Ni1 O7 P2 in P2₁ / r²SCAN+U / highest phonon frequency 1192 cm-1 / highest longitudinal phonon frequency at gamma 1192 cm-1 / mean phonon frequency 530 cm-1 / Debye temperature of the mean phonon frequency 1017 K / widest phonon gap 143 cm-1 / zero point energy 98.6 meV/atom
lithium platinate in C2/m / r2SCAN / highest phonon frequency 667 cm-1 / highest longitudinal phonon frequency at gamma 667 cm-1 / mean phonon frequency 366 cm-1 / Debye temperature of the mean phonon frequency 702 K / widest phonon gap 0 cm-1 / zero point energy 68.0 meV/atom
Bi2 Ca1 F11 in Ibam / r2SCAN (remark: has imaginary modes; may be too low, without LO-TO splitting) / highest phonon frequency 542 cm-1
Br9 Cs3 Fe2 in P6₃/mmc / r²SCAN+U+rVV10 / highest phonon frequency 254 cm-1 / highest longitudinal phonon frequency at gamma 253 cm-1 / mean phonon frequency 100 cm-1 / Debye temperature of the mean phonon frequency 192 K / widest phonon gap 36 cm-1 / zero point energy 18.6 meV/atom